LAK gives an extra O atom at an interstitial site in a stack of amorphous HfO$_{2}$ between TiN(001) electrodes (3.2 Å inside the electrode from interface 1, 8.6×10¹³ per cm²) (remark: one site in one model; only its sign was checked against measurements) a shift of the metal/oxide barrier for electrons (positive toward higher effective work function) of -0.01 eV.